First-principles data

Nd-substituted m-phase ZrO₂ (P21/c) with a Nd cation fraction of 6.25% and a compensating O-vacancy fraction of 1.56%, clamped to the polar phase's (111) plane at +2% biaxial strain, in its own lowest orientation, one quasi-random Zr30Nd2O63 cell; LDA (remark: not checked against measurements); smallest pseudocubic lattice constant: 4.957 angstrom; second-longest pseudocubic lattice parameter: 5.098 angstrom; max(apc, bpc, cpc): 5.316 angstrom
Y-V co-doped m-HfO₂ (P21/c), 3.12 cat% Y and 3.12 cat% V, stress-free, one quasi-random Hf30YVO64 cell; HSE06 (remark: not checked against measurements); smallest pseudocubic lattice constant: 5.130 angstrom; second-longest pseudocubic lattice parameter: 5.161 angstrom; max(apc, bpc, cpc): 5.327 angstrom
orthorhombic antipolar Hf₀.₅Zr₀.₅O₂ (space group No. 61, Pbca) containing zinc on 3.12% of its cation sites and charge-balancing oxygen vacancies on 1.56% of its O sites, clamped to the polar phase's (111) plane at 0% biaxial strain, in its own lowest orientation, one quasi-random Zr16Hf15ZnO63 cell; r2SCAN+rVV10 (remark: not checked against measurements); smallest pseudocubic lattice constant: 5.024 angstrom; second-longest pseudocubic lattice parameter: 5.077 angstrom; max(apc, bpc, cpc): 5.246 angstrom
orthorhombic antipolar ZrO₂ (space group No. 61, Pbca) containing zinc on 3.12% of its cation sites and charge-balancing oxygen vacancies on 1.56% of its O sites, clamped to the polar phase's (001) plane at 0% biaxial strain, in its own lowest orientation, one quasi-random Zr31ZnO63 cell; LDA (remark: not checked against measurements); smallest pseudocubic lattice constant: 4.992 angstrom; second-longest pseudocubic lattice parameter: 5.014 angstrom; max(apc, bpc, cpc): 5.206 angstrom